Within r2SCAN+rVV10, C10H10N6O (C2/c) is found to have an electrons per atom (filled shells, N 2p) of 3.4 and a band centre from the valence band top (filled shells, N 2p) of -4.55 eV.